Crystal  System  Functional  Remark  ¹⁴N quadrupole coupling constant e²qQ/h [MHz]  Voronoi spin population of the atom [electrons]
β-trisilicon tetranitride  silicon interstitial (Siᵢ), charge -1, spin 1/2, about Cs symmetry, nucleus: N with 3 Si at 1.70 to 1.83 Å, 2.85 Å from the atom with the most spin, mean of 2 alike  r2SCAN on HSE06 geometries  -  -2.13  0.049
wurtzite aluminium nitride  arsenic replacing aluminum (AsAl), charge -3, spin 1/2, about C1 symmetry, nucleus: N with 4 Al at 1.86 to 1.94 Å, 3.17 Å from the atom with the most spin  r2SCAN on HSE06 geometries  this charge is never the stable one  -0.20  0.050
sinoite (disilicon dinitride oxide)  vacancy-vacancy pair (VO–VSi), charge 0, spin 1, about C1 symmetry, nucleus: N with 2 Si at 1.70 to 1.71 Å, 3.0 Å from the atom with the most spin  r2SCAN on HSE06 geometries  the ground state is unsure  4.23  0.720
alpha-gallium mononitride  fluorine replacing nitrogen (FN), charge +1, spin 1/2, about Cs symmetry, nucleus: N with 4 Ga at 1.90 to 1.98 Å, 3.29 Å from the atom with the most spin  r2SCAN on HSE06 geometries  this charge is never the stable one  0.47  0.015